amorphous In-Ga-Zn oxide (In:Ga:Zn = 4:1:1), O atom (neighbours Ga at 1.88 Å (which has 5 O), Zn at 1.92 Å (4 O), In at 2.07 Å (5 O)), defect-free, quenched sample 5, rearranged to a lower form, 1 eV broadening, energy scale calibrated to ZnO's measured peak / LAK with a full core hole on r2SCAN geometries (remark: not checked against measurements; a learned potential made the glass) / absolute height of the 1st of 4 peaks in the oxygen K-edge absorption spectrum 0.88 Mb / absolute height of the 2nd of 4 peaks in the oxygen K-edge absorption spectrum 0.69 Mb / photoabsorption cross-section σ at the 3rd of 4 O K-edge peaks 0.48 Mb / oxygen K-edge X-ray absorption cross section at peak 4 of 4 0.48 Mb
amorphous In-Ga oxide (In:Ga = 2:1), O atom (neighbours In at 2.09 Å (which has 6 O), In at 2.17 Å (6 O), In at 2.22 Å (6 O)), defect-free, quenched sample 8, 1 eV broadening, energy scale calibrated to ZnO's measured peak / r2SCAN with half a core hole (remark: not checked against measurements; a learned potential made the glass) / absolute height of the 1st of 3 peaks in the oxygen K-edge absorption spectrum 1.03 Mb / absolute height of the 2nd of 3 peaks in the oxygen K-edge absorption spectrum 0.83 Mb / photoabsorption cross-section σ at the 3rd of 3 O K-edge peaks 0.82 Mb
amorphous gallium zinc oxide with an atomic Ga:Zn ratio of 1:5, O atom (neighbours Ga at 1.87 Å (which has 4 O), Ga at 1.90 Å (4 O), Ga at 1.92 Å (4 O)), defect-free, melt-quenched sample 7, broadened by 1 eV, energy scale aligned to the experimental peak of ZnO / LAK with a full core hole on r2SCAN geometries (remark: not checked against measurements; a learned potential made the glass) / absolute height of the 1st of 3 peaks in the oxygen K-edge absorption spectrum 1.09 Mb / absolute height of the 2nd of 3 peaks in the oxygen K-edge absorption spectrum 0.64 Mb / photoabsorption cross-section σ at the 3rd of 3 O K-edge peaks 0.42 Mb
amorphous gallium zinc oxide with an atomic Ga:Zn ratio of 1:1, O atom (neighbours Zn at 1.89 Å (which has 4 O), Zn at 1.90 Å (4 O), Zn at 1.91 Å (4 O)), defect-free, melt-quenched sample 3, broadened by 1 eV, energy scale aligned to the experimental peak of ZnO / r2SCAN with half a core hole (remark: not checked against measurements; a learned potential made the glass) / absolute height of the 1st of 3 peaks in the oxygen K-edge absorption spectrum 1.16 Mb / absolute height of the 2nd of 3 peaks in the oxygen K-edge absorption spectrum 0.64 Mb / photoabsorption cross-section σ at the 3rd of 3 O K-edge peaks 0.55 Mb
amorphous In-Ga-Zn oxide (In:Ga:Zn = 3:2:1), O atom (neighbours Ga at 1.85 Å (which has 5 O), In at 2.08 Å (6 O), In at 2.15 Å (6 O)), defect-free, quenched sample 7, 1 eV broadening, energy scale calibrated to ZnO's measured peak / r2SCAN with a full core hole (remark: not checked against measurements; a learned potential made the glass) / absolute height of the 1st of 3 peaks in the oxygen K-edge absorption spectrum 0.97 Mb / absolute height of the 2nd of 3 peaks in the oxygen K-edge absorption spectrum 0.90 Mb / photoabsorption cross-section σ at the 3rd of 3 O K-edge peaks 0.38 Mb
amorphous Ga-Zn oxide (Ga:Zn = 2:1), O atom (neighbours Ga at 1.83 Å (which has 4 O), Ga at 1.93 Å (4 O), Ga at 2.11 Å (5 O); 1.51 Å from the defect) at an O vacancy (charge +2; the missing O was bonded to 3 Ga; nearest metals Ga at 1.9 Å, Ga at 1.9 Å, Ga at 2.1 Å, Ga at 3.2 Å and Zn at 3.5 Å), 1 eV broadening, energy scale calibrated to ZnO's measured peak / r2SCAN with a full core hole (remark: not checked against measurements; a learned potential made the glass; includes a lasting rearrangement of the glass) / absolute height of the 1st of 2 peaks in the oxygen K-edge absorption spectrum 1.59 Mb / absolute height of the 2nd of 2 peaks in the oxygen K-edge absorption spectrum 0.71 Mb
amorphous In-Ga oxide (In:Ga = 1:2), O atom (neighbours Ga at 1.83 Å (which has 5 O), Ga at 1.86 Å (5 O), In at 2.17 Å (6 O)), defect-free, quenched sample 6, 1 eV broadening, energy scale calibrated to ZnO's measured peak / LAK with a full core hole on r2SCAN geometries (remark: not checked against measurements; a learned potential made the glass) / absolute height of the 1st of 3 peaks in the oxygen K-edge absorption spectrum 0.91 Mb / absolute height of the 2nd of 3 peaks in the oxygen K-edge absorption spectrum 0.68 Mb / photoabsorption cross-section σ at the 3rd of 3 O K-edge peaks 0.99 Mb
amorphous In2O3, O atom (neighbours In at 2.15 Å (which has 5 O), In at 2.22 Å (6 O), In at 2.23 Å (5 O), In at 2.33 Å (6 O)), defect-free, quenched sample 5, 1 eV broadening, energy scale calibrated to ZnO's measured peak / r2SCAN with half a core hole (remark: not checked against measurements; a learned potential made the glass) / absolute height of the 1st of 4 peaks in the oxygen K-edge absorption spectrum 1.39 Mb / absolute height of the 2nd of 4 peaks in the oxygen K-edge absorption spectrum 1.01 Mb / photoabsorption cross-section σ at the 3rd of 4 O K-edge peaks 0.78 Mb / oxygen K-edge X-ray absorption cross section at peak 4 of 4 0.60 Mb